compound & symmetry & method & elastic constant (C44) [GPa] & elastic constant (C55) [GPa] & elastic constant (C66) [GPa] \\
\hline
gallium rhodium oxide GaRhO3 & Cmc2_1, No. 36 & r2SCAN+rVV10 & 56.9 & 75.8 & 73.9 \\